{"compound": "Al19 Mg1 Mo4", "space_group": "C2, monoclinic", "system": "long dopant–dopant distance", "method": "HSE03", "remark": "doubtful: it includes the strain energy of another functional's geometry", "pair association energy (negative favors association) [eV]": 0.105}
{"compound": "Al9 Ga15 P2 S10 Se12", "space_group": "Cm, monoclinic", "system": "long dopant–dopant distance", "method": "TM", "remark": "doubtful: it includes the strain energy of another functional's geometry", "pair association energy (negative favors association) [eV]": -0.295}